Simulation summary

1. ZrTa2C3 in P-3m1, trigonal, (10-10) facet, 11.0 Å film: GGA-PBE E_vac − EF 4.39 eV
2. β-ZrSi in Cmcm, orthorhombic, (110) facet, 14.0 Å film: LDA E_vac − EF 3.03 eV
3. Hf5NbN6 in C2/m, monoclinic, (100) facet, 4.7 Å film: GGA-PBEsol E_vac − EF 3.74 eV
4. HfMoN2 in Pnnm, orthorhombic, (100) facet, 7.5 Å film: LDA E_vac − EF 4.08 eV